Simulation summary

According to GGA-PBEsol, the (10-11) face of AlCu2Co2 (R-3m, No. 166) (8.8 Å film) has a N(E) within ~0.2 eV of EF of 0.902 states/eV per atom and a maximum site-projected spin moment of 1.408 Bohr magnetons.

At the OFR2 level, SnAg8 (I4/mmm, No. 139) (remark: doubtful) shows a N(E) within ~0.2 eV of EF of 0.234 states/eV per atom.

At the SCAN+rVV10 level, the (101) surface of Ca5Ga (P4/mmm) (10.9 Å film) shows a N(E) within ~0.2 eV of EF of 1.010 states/eV per atom.

According to OFR2, a sheet of AgGeSeS2 (C2/m) (2 layers) has a N(E) within ~0.2 eV of EF of 0.610 states/eV per atom.